Calculated properties

MgGeO3 (space group R32) by AM05 (remark: doubtful) -> hole eff. mass (directional harmonic avg.) 2.552 m_e
C6H3Cl2NO2 (space group P21/m), at 2 GPa by SOGGA -> hole eff. mass (directional harmonic avg.) 3.581 m_e